We ran B3LYP-D4/C-PCM on the transition state in the aqueous oxidation of the Si-Ge bond of SiH(GeH3)(OH)-GeH3 (a cluster model of SiGe) by ClO⁻ (3 further explicit waters, etchant at 1 mol/L, one-step oxidation; at this point: Si-O forms, Ge-O forms, Si-Ge breaks and O-Cl breaks) and found that its Si–Ge(leaving group) distance is 2.399 Å, its absolute value of the imaginary frequency is 99 cm-1, its incipient Si–O bond length is 2.348 Å and its angle θ between the incipient bond and the bond to the leaving group (LG) is 80 degrees.

When Int-2 in the breaking of the silicon–germanium bond of Si(OH)3–GeH3 (cluster model for SiGe) by aqueous HF2⁻ with NH4⁺ (3 further explicit waters, etchant at 1 mol/L, its parts already together, associative path; at this point: with the bond broken and a new group on the center) is calculated with B3LYP-D4/C-PCM, the Si–Ge(leaving group) distance is 4.254 Å, the interatomic distance between Si and F in the new bond is 1.614 Å and the angle subtended at the central atom by the added group and the leaving group is 141 degrees.